Computed values

When a rutile TiO₂ supercell (16 formula units) with 1 Mg substituting for Ti and 2 F for O (clamped single-domain crystal at 0 K, lowest-energy atomic arrangement found, optimized at zero stress, space group Cm, referred to ideal rutile axes a ≤ b) is calculated with DFT-PBEsol (remark: the same calculation in r2SCAN+rVV10 missed its lab check; functionals disagree on whether it's polar; the soft mode is very sensitive to the pseudopotentials; the cell is polar, so this may be a frozen ferroelectric's response; undoped rutile TiO2 comes out much too soft), the εr along b between E = −1 and +1 MV/cm is 188, the induced polarization ΔPb at 1 MV/cm (E ∥ b, polarity with the weaker response) is 16.29 μC/cm2, the b-axis energy storage density (ESD) at 1 MV/cm in the stiffer sense is 5.91 J/cm³, the ΔPb from 0 to 1 MV/cm (E ∥ b, softer sense) is 16.75 μC/cm2 and the stored energy density ∫E dP from 0 to 1 MV/cm along b, on the softer side of the P–E curve is 5.92 J/cm³. We ran harmonic transition-state theory on r2SCAN+rVV10//rev-vdW-DF2 on CCHCHCCHC(ads) → CHCCHCHC(ads) + C(ads) on Rh(111) (remark: the same calculation in rev-vdW-DF2 missed its lab check on barriers; the slab's lower magnetic state isn't used) and found that its log₁₀ of the forward rate constant kf (s⁻¹) at 200 °C is -1.3, its log₁₀ of the forward rate constant kf (s⁻¹) at 300 °C is 1.3, its log₁₀ of the forward rate constant kf (s⁻¹) at 400 °C is 3.1 and its log10 of the backward rate constant in site⁻¹ s⁻¹ at 300 °C and unit coverages is 2.2.